DFT results

clean ruthenium (0001) surface, reaction Ru(tmm)(CO)3 → Ru(tmm)(CO)2* + CO* (Ru(tmm)(CO)3 = tricarbonyl(trimethylenemethane)ruthenium) at a full inhibitor layer of 3-hexyne (bound by hexyne → C6H9* + ½ H2; 3.2 per nm²), less one molecule per cell,, in-plane cell area 1.57 nm² by r²SCAN+rVV10 (remark: the inhibitors move aside, over an unknown barrier) -> transition-state Ru-C distance of the reacting pairs, shorter of the two 2.66 Å, reacting Ru-C distance at the transition state (longer of two) 2.73 Å, reacting Ru–Ru distance in the transition state 2.92 Å